Simulation summary

Compound; Space group; System; experimental value; Functional; Remark; Result
orthorhombic CdZn7O8; Pmm2; neutral missing O atom (VO) (site 2 of 5), 32-atom simulation cell, with respect to the elemental phases; -; HSE06; doubtful: it includes the strain energy of another functional's geometry; E_f 4.06 eV
Ca2CdAsSb; Cmc21; -; -; HSE06; -; optical transition energy (median) 3.745 eV
La3In2Ga2; C2/m; (010) surface, 10.4 Å film; -; BEEF-vdW; doubtful: it includes the strain energy of another functional's geometry; surface energy per unit area 0.92 J m⁻²
orthorhombic Cd3HgSeS3; Amm2; -; -; r2SCAN; -; "directionally averaged hole effective mass (harmonic mean) 0.229 m_e; GH 15.89 GPa; Hill Young's modulus EH 43.68 GPa; mixing enthalpy with respect to Amm2 Cd3HgS4 and Amm2 Cd3HgSe4 0.958 meV atom⁻¹; Poisson's ratio (Voigt–Reuss–Hill average) 0.374; polycrystalline longitudinal elastic wave velocity vl 3.759 km s⁻¹"
TaMoN; P4/nmm; Zr substituting for Mo, 1 in 8; -; r2SCAN; -; substitutional energy 0.73 eV
orthorhombic CuGe2P3; Imm2; (100) facet, 7.6 Å thick layer; bulk CuGe2P3 (E1, F-43m): optical gap 0.9 eV (powder, 300 K, diffuse reflection); HSE06; -; theoretical lowest direct band-gap energy E_dir 0.408 eV
orthorhombic AgCuAu2Sn2; Cmme; (110) facet, 8.0 Å thick layer; -; HSE06; -; theoretical band-gap energy 0.00 eV
orthorhombic Nb3SiN; Cmcm; -; -; PBEsol; doubtful: the average over energy may be far from the value at the Fermi level itself, and can even change the other way; electronic DOS in a window of about ±0.4 eV centered on the Fermi energy 0.464 states/eV per atom
Sc8AlInBi2N4; Imm2; -; -; PET-OMAD-S (machine-learned potential); -; "aggregate shear-wave velocity VS 3.179 km s⁻¹; elastic-constant Debye temperature TD 411.1 K"
monoclinic Fe5Ni7; C2/m; (100) facet, 5.3 Å thick layer; -; HSE06; doubtful: it includes the strain energy of another functional's geometry; surface energy per unit area 1.91 J m⁻²
hexagonal Li3As; P6_3/mmc; neutral missing As atom (VAs), cell size N_atoms = 24; -; HSE06; doubtful; "M_tot per cell 0.500 Bohr magnetons; maximum local spin moment 0.008 Bohr magnetons"
orthorhombic Nb3Mo2Ru; Cmmm; -; -; PET-OMat-S (machine-learned potential); -; incompressibility 219 GPa
tetragonal YCo2Ga2; I4/mmm; -; -; PBEsol; -; incompressibility 126 GPa
W2MoS4Te2; -; neutral Te antisite on the S site (TeS) (site 4 of 4) in a sheet, cell size N_atoms = 27; -; r2SCAN; -; "out-of-plane distance between the outermost atoms 3.863 Å; mean outward relaxation of the nearest neighbours around the defect 0.027 Å; max. displacement of host atoms 0.109 Å"
La9In3N2; P-3m1; Pb substituting for In (site 2 of 2), 1 in 6; -; PBEsol; -; electronic DOS in a window of about ±0.4 eV centered on the Fermi energy 0.910 states/eV per atom
trigonal BaLa2Co; P-3m1; (10-10) facet, 10.5 Å thick layer; -; PBEsol; -; surface energy per unit area 0.64 J m⁻²
Pt2PdIn4; -; (10-11) film, thickness: approx. 7 Å, indexing: ordered cell, substitution: Mg for outermost In; -; TM; doubtful; electronic DOS in a window of about ±0.2 eV centered on the Fermi energy 0.419 states/eV per atom
orthorhombic MgHg4SeTe4; Imm2; (100) facet, 9.1 Å thick layer; -; PET-MAD-S 1.6 (machine-learned potential); -; surface energy per unit area 0.22 J m⁻²
orthorhombic RuAl2; Fddd; (100) facet, 3.5 Å thick layer; -; PBEsol; -; electron work function 3.77 eV
CoSn4; Ccce; (110) surface, 5.4 Å film; -; r2SCAN; -; theoretical band-gap energy 0.00 eV
monoclinic Cu2HgGeS3Se; Cm; In at the Hg position (InHg), site fraction 1/4; -; PBEsol; doubtful; "M_tot per cell 0.088 Bohr magnetons; maximum local spin moment 0.009 Bohr magnetons"
InGaN2; Pmc21; (100) surface, 8.3 Å film; -; HSE12; -; ionization energy 6.11 eV
CrNi6Sb; P4/mmm; -; -; r2SCAN; -; "electronic DOS in a window of about ±0.4 eV centered on the Fermi energy 0.988 states/eV per atom; spin polarization near the Fermi level 29.26 %; maximum local spin moment 2.596 Bohr magnetons"
tetragonal Sr2Ir3AgSn4; P-4m2; neutral Ir antisite on the Sn site (IrSn) (site 2 of 3), 30-atom simulation cell, with respect to the elemental phases; -; HSE06; doubtful: it includes the strain energy of another functional's geometry; E_f 1.87 eV